Simulation summary

Within r2SCAN+U, cubic Fr$_{2}$NpBr$_{6}$ (space group Fm$\bar{3}$m, cubic) is found to have a ⟨V$_{Bader}$⟩(Fr) of 45.1 Å^3, a ⟨V$_{Bader}$⟩(Np) of 19.3 Å^3 and a ⟨V$_{Bader}$⟩(Br) of 41.5 Å^3.
Within DFT-r2SCAN, cubic ScTaRu$_{2}$ (space group Fm$\bar{3}$m, cubic) is found to have an imaginary part of the interband dielectric function at 3 eV of 23 and an imaginary part of the interband dielectric function at 5 eV of 14.